1. H-Si(100) surface (2×1, 1 H on each dimer atom), etch step (*Si)SiBr3 + HBr(g) → *SiH + SiBr4(g) (HBr breaking the last Si-Si back bond; once the site has reacted with 2 HBr), 1.18 nm² supercell: r²SCAN+rVV10 (remark: its k-points omit Γ, so the gap may be too wide; may include the relief of strain in an etched pit) calculated thin-slab band gap including surface states after the reaction step and removal of any gaseous product 1.84 eV
2. amorphous SiO2 with a surface OH density of 4.1 nm⁻², etch step (*O)3SiF + CH3F(g) → (*O)2SiF2 + *OCH3 (CH3F breaking the Si-O back bond), central Si with r(Si–F) = 1.58 Å and r(Si–O) = 1.60, 1.61, 1.63 Å before reaction, scissile bond 1.63 Å, A_cell = 1.45 nm²: HSE06-D3(BJ)//r²SCAN+rVV10 (remark: one patch of a glass that a learned potential made; one site of one small amorphous model; the reference surface relaxed to a lower form; the surface is metastable, as it has a lower form) calculated electronic band gap of the thin slab prior to the step, with surface states included 7.35 eV, energy of the highest occupied state of the initial slab, referenced to vacuum -9.27 eV, lowest unoccupied level of the slab relative to the vacuum level before reaction -1.92 eV, calculated gap between the highest occupied and lowest unoccupied levels of the thin slab at the TS, including surface states 3.96 eV, calculated gap between the highest occupied and lowest unoccupied levels of the thin slab with adsorbed products, including surface states 7.17 eV